Calculated properties

Formula & Space group & experiment & Method & ΔE$_{f}$ [eV atom⁻¹] \\
\hline
Li5Ga2Al2 & P-3m1 & - & PBEsol & -0.26 \\
hexagonal AlB$_{2}$ (aluminum diboride) & P6/mmm & formation enthalpy -67 kJ/mol (hexagonal) & PBEsol & -0.07 \\